Computed values

| Compound | System | Theory | Remark | Free-surface segregation energy from a substitutional site in bulk Ru (negative if bound) (solute left where the cleavage finds it) [eV] |
|---|---|---|---|---|
| Ta at the (11-23)[1-100] symmetric tilt grain boundary in hcp Ru | one solute atom per 0.83 nm² | r²SCAN | not checked against measurements; the host has moments that may be an artifact | -0.27 |